According to GGA-PBEsol, indium monochloride (InCl) in No. 63 (-0.75% equibiaxial strain in (001)) (remark: doubtful) has a static dielectric constant ε0 of 49.3.
According to GGA-PBEsol, GaAlS3 in R3c has a static dielectric constant ε0 of 19.9.
At the GGA-PBEsol level, ordered In0.4Sc0.6N in No. 12 shows a static dielectric constant ε0 of 45.4.
According to GGA-PBEsol, Bi2In2OS5 in No. 1 (-1.5% equibiaxial strain in (010)) has a static dielectric constant ε0 of 37.1.
At the GGA-PBEsol level, CsRbNaAlH6 in F-43m shows a static dielectric constant ε0 of 8.7.
At the GGA-PBEsol level, In2O5Zn2 in No. 160 (remark: doubtful) shows a static dielectric constant ε0 of 16.1.
According to GGA-PBEsol, InHBr in Immm has a static dielectric constant ε0 of 22.5.
At the r2SCAN meta-GGA level, F6SrZn2 in No. 12 shows a static dielectric constant ε0 of 7.5.
According to GGA-PBEsol, BaO4Sn3 in No. 190 has a static dielectric constant ε0 of 14.9.
According to r2SCAN meta-GGA, H6RbRuY in No. 216 (same cell size and shape as KYRuH6) has a static dielectric constant ε0 of 21.0.
At the r2SCAN+D3(BJ) level, ordered Zn0.4Cd0.6Te in No. 119 shows a static dielectric constant ε0 of 10.5.
At the r2SCAN meta-GGA level, In3Sb2Te6Y in No. 8 (remark: doubtful) shows a static dielectric constant ε0 of 42.1.
According to GGA-PBEsol, strontia (SrO) in No. 194 has a static dielectric constant ε0 of 14.9. In experiments on SrO (Fm-3m), the static permittivity is 13.
According to GGA-PBEsol, CaSSe2Zn2 in No. 119 has a static dielectric constant ε0 of 9.3.
At the r2SCAN meta-GGA level, ordered Mg0.8Zn0.2S0.6Se0.4 in No. 160 (+0.5% equibiaxial strain in (0001)) shows a static dielectric constant ε0 of 7.0.
According to GGA-PBEsol, K2CaBr4 in C2/m has a static dielectric constant ε0 of 6.9.
At the r2SCAN meta-GGA level, O6SbTeTl in No. 149 shows a static dielectric constant ε0 of 10.3.
According to GGA-PBEsol, ordered CsK0.5Rb0.5Te in No. 115 has a static dielectric constant ε0 of 6.4.
At the GGA-PBEsol level, KSbTe2 in No. 160 (remark: doubtful) shows a static dielectric constant ε0 of 35.5.
At the r2SCAN meta-GGA level, Cu2O2Sr in No. 141 shows a static dielectric constant ε0 of 13.5.
According to GGA-PBEsol, TlGaF6 in R-3 has a static dielectric constant ε0 of 7.9.
At the r2SCAN meta-GGA level, F6HfInNa in No. 149 shows a static dielectric constant ε0 of 12.3.
At the GGA-PBEsol level, fergusonite lanthanum orthoniobate (+2.4% equibiaxial strain in (001)) shows a static dielectric constant ε0 of 24.7. Measurements on unstrained LaNbO4 (C2/c) find a static permittivity of 19.3 (microwave dielectric ceramic).
According to GGA-PBEsol, Cl6Cs2FrI3 in No. 12 has a static dielectric constant ε0 of 8.8.